[r2SCAN shifted to the HSE06 gap] tetragonal BaTb₂PdO₅ (space group #127): long-wavelength refractive index = 2.15, optical dielectric constant = 4.62, index of refraction n for 589 nm light = 2.20, static electronic birefringence = 0.079, 589 nm birefringence = 0.096, ν_d = 29
[r2SCAN+U+rVV10 shifted to the HSE06 gap] tetragonal Cs₂MoI₂Cl₄ (space group #139): long-wavelength refractive index = 2.00, optical dielectric constant = 3.99, index of refraction n for 589 nm light = 2.10, static electronic birefringence = 0.105, 589 nm birefringence = 0.153, optical absorption edge at 1 μm⁻¹ (direct transitions only) = 3.22 eV
[r2SCAN+rVV10 shifted to the HSE06 gap] orthorhombic CsRb₂GaAs₂ (space group #72): long-wavelength refractive index = 2.69, optical dielectric constant = 7.21, index of refraction n for 589 nm light = 2.95, static electronic birefringence = 0.203, 589 nm birefringence = 0.463, optical absorption edge at 1 μm⁻¹ (direct transitions only) = 1.18 eV
[r2SCAN+rVV10 shifted to the HSE06 gap] tetragonal Cs₂EuAt₄ (space group #139): long-wavelength refractive index = 1.78, optical dielectric constant = 3.16, index of refraction n for 589 nm light = 1.82, static electronic birefringence = 0.002, 589 nm birefringence = 0.003, ν_d = 22
[r2SCAN+rVV10 shifted to the HSE06 gap] BiCdI (space group P21/m): long-wavelength refractive index = 3.11, optical dielectric constant = 9.69, index of refraction n for 589 nm light = 4.07, static electronic birefringence = 0.238, 589 nm birefringence = 1.162, optical absorption edge at 1 μm⁻¹ (direct transitions only) = 1.53 eV
[r2SCAN+rVV10 shifted to the HSE06 gap] monoclinic C₃₀H₃₂Cl₂Cu₂N₆O₂S₂ (space group #12): long-wavelength refractive index = 1.91, optical dielectric constant = 3.63, index of refraction n for 589 nm light = 2.05, static electronic birefringence = 0.392, 589 nm birefringence = 0.601, optical absorption edge at 1 μm⁻¹ (direct transitions only) = 2.60 eV
[r2SCAN+U shifted to the HSE06 gap] orthorhombic RbCeMnO₄ (space group #74): long-wavelength refractive index = 2.05, optical dielectric constant = 4.21, index of refraction n for 589 nm light = 2.15, static electronic birefringence = 0.226, 589 nm birefringence = 0.252, optical absorption edge at 1 μm⁻¹ (direct transitions only) = 2.63 eV
[r2SCAN shifted to the HSE06 gap with spin–orbit coupling] trigonal LiAgAt₂ (space group #156): long-wavelength refractive index = 2.19, optical dielectric constant = 4.81, index of refraction n for 589 nm light = 2.36, static electronic birefringence = 0.014, 589 nm birefringence = 0.007, optical absorption edge at 1 μm⁻¹ (direct transitions only) = 1.65 eV